First-principles data

crystal, space group, functional, remark, result
CdCu2GeTeS3, "Cm, No. 8", HSE06 + spin-orbit coupling, -, undoped Seebeck coefficient with scattering by density of states (600 K) -970 μV/K; undoped Seebeck coefficient with scattering by density of states (900 K) -639 μV/K
VFe4AlSi2, R-3m, r²SCAN + spin-orbit coupling, "The undoped crystal's own electrons and holes change the coefficient by 10 μV/K or more up to 10¹⁸ per cm³ at 600 K and up to 10¹⁹ at 900 K, and the second set's often at heavier doping and lower temperature too. Those values hang on the gap, and on giving electrons and holes the same relaxation time", undoped Seebeck coefficient with scattering by density of states (600 K) 557 μV/K; undoped Seebeck coefficient with scattering by density of states (900 K) 368 μV/K
Ca2Sb2S5, P21/c, r²SCAN + spin-orbit coupling, -, undoped Seebeck coefficient with scattering by density of states (900 K) -303 μV/K
TiSe3, P21/m, r²SCAN + spin-orbit coupling, "The undoped crystal's own electrons and holes change the coefficient by 10 μV/K or more up to 10¹⁹ per cm³ at 300 K, up to 10²⁰ at 600 K and up to 10²⁰ at 900 K, and the second set's often at heavier doping and lower temperature too. Those values, of which some even have their sign reversed, hang on the gap, and on giving electrons and holes the same relaxation time. r2SCAN usually makes a gap too narrow. HSE06 gives these bands a gap of 0.46 eV", undoped Seebeck coefficient with scattering by density of states (300 K) 102 μV/K; undoped Seebeck coefficient with scattering by density of states (600 K) 26 μV/K; undoped Seebeck coefficient with scattering by density of states (900 K) 5 μV/K
PtSnTe, Pca21, r²SCAN + spin-orbit coupling, "The undoped crystal's own electrons and holes change the coefficient by 10 μV/K or more up to 10¹⁹ per cm³ at 300 K, up to 10²⁰ at 600 K and up to 10²⁰ at 900 K, and the second set's often at heavier doping and lower temperature too. Those values hang on the gap, and on giving electrons and holes the same relaxation time. r2SCAN usually makes a gap too narrow. HSE06 gives these bands a gap of 0.17 eV", undoped Seebeck coefficient with scattering by density of states (300 K) 7 μV/K; undoped Seebeck coefficient with scattering by density of states (600 K) -52 μV/K; undoped Seebeck coefficient with scattering by density of states (900 K) -62 μV/K
PtK2C2, "P-3m1, No. 164", r²SCAN + spin-orbit coupling, "The undoped crystal's own electrons and holes change the coefficient by 10 μV/K or more up to 10¹⁸ per cm³ at 600 K and up to 10¹⁹ at 900 K, and the second set's often at heavier doping and lower temperature too. Those values hang on the gap, and on giving electrons and holes the same relaxation time. r2SCAN usually makes a gap too narrow. HSE06 gives these bands a gap of 1.32 eV", undoped Seebeck coefficient with scattering by density of states (600 K) -555 μV/K; undoped Seebeck coefficient with scattering by density of states (900 K) -332 μV/K
Hg2Ge2AsP3, "C2, No. 5", r²SCAN + spin-orbit coupling, "The undoped crystal's own electrons and holes change the coefficient by 10 μV/K or more up to 10¹⁸ per cm³ at 300 K, up to 10¹⁹ at 600 K and up to 10¹⁹ at 900 K, and the second set's often at heavier doping and lower temperature too. Those values, of which some even have their sign reversed, hang on the gap, and on giving electrons and holes the same relaxation time. r2SCAN usually makes a gap too narrow. HSE06 gives these bands a gap of 0.49 eV", undoped Seebeck coefficient with scattering by density of states (300 K) -155 μV/K; undoped Seebeck coefficient with scattering by density of states (600 K) -81 μV/K; undoped Seebeck coefficient with scattering by density of states (900 K) -56 μV/K
SnAgSc, "P-62m, No. 189", r²SCAN + spin-orbit coupling, "The undoped crystal's own electrons and holes change the coefficient by 10 μV/K or more up to 10²¹ per cm³ at 300 K, up to 10²¹ at 600 K and up to 10²¹ at 900 K, and the second set's often at heavier doping and lower temperature too. Those values, of which some even have their sign reversed, hang on the overlap, and on giving electrons and holes the same relaxation time. r2SCAN can close a real gap. HSE06 gives these bands no gap", undoped Seebeck coefficient with scattering by density of states (300 K) -9 μV/K; undoped Seebeck coefficient with scattering by density of states (600 K) -5 μV/K; undoped Seebeck coefficient with scattering by density of states (900 K) 8 μV/K
L12 Pt3Pb, Pm-3m, r²SCAN + spin-orbit coupling, "The undoped crystal's own electrons and holes change the coefficient by 10 μV/K or more up to 10²¹ per cm³ at 300 K, up to 10²¹ at 600 K and up to 10²¹ at 900 K, and the second set's often at heavier doping and lower temperature too. Those values hang on the overlap, and on giving electrons and holes the same relaxation time. HSE06 gives these bands no gap", undoped Seebeck coefficient with scattering by density of states (300 K) -63 μV/K; undoped Seebeck coefficient with scattering by density of states (600 K) -82 μV/K; undoped Seebeck coefficient with scattering by density of states (900 K) -75 μV/K
In2Se3, "Imm2, No. 44", HSE06 + spin-orbit coupling, -, undoped Seebeck coefficient with scattering by density of states (600 K) -930 μV/K; undoped Seebeck coefficient with scattering by density of states (900 K) -616 μV/K
NbNaO2, "P63/mmc, No. 194", r²SCAN + spin-orbit coupling, -, undoped Seebeck coefficient with scattering by density of states (900 K) 917 μV/K
Sr3Al2Ge2, Immm, r²SCAN + spin-orbit coupling, "The undoped crystal's own electrons and holes change the coefficient by 10 μV/K or more up to 10²¹ per cm³ at 300 K, up to 10²¹ at 600 K and up to 10²¹ at 900 K, and the second set's often at heavier doping and lower temperature too. Those values, of which some even have their sign reversed, hang on the overlap, and on giving electrons and holes the same relaxation time. r2SCAN can close a real gap. HSE06 gives these bands no gap", undoped Seebeck coefficient with scattering by density of states (300 K) -15 μV/K; undoped Seebeck coefficient with scattering by density of states (600 K) -12 μV/K; undoped Seebeck coefficient with scattering by density of states (900 K) -7 μV/K
InCu2BSe4, "I-4, No. 82", HSE06 + spin-orbit coupling, -, undoped Seebeck coefficient with scattering by density of states (900 K) -898 μV/K
zinc blende CdSe, -, HSE06 + spin-orbit coupling, -, undoped Seebeck coefficient with scattering by density of states (900 K) -767 μV/K
rock salt ZnO, "Fm-3m, No. 225", r²SCAN + spin-orbit coupling, -, undoped Seebeck coefficient with scattering by density of states (900 K) -791 μV/K
ZnPd5Se, "P4/mmm, No. 123", HSE06 + spin-orbit coupling, -, undoped Seebeck coefficient with scattering by density of states (300 K) 18 μV/K; undoped Seebeck coefficient with scattering by density of states (600 K) 29 μV/K; undoped Seebeck coefficient with scattering by density of states (900 K) 34 μV/K